{"formula": "YCoGa3Ge", "sg": "Cmcm, No. 63", "xc": "r2SCAN", "formation energy [eV/atom]": -0.5}
{"formula": "wurtz-stannite Cu2HgSiS4", "xc": "r2SCANh", "formation energy [eV/atom]": -0.5}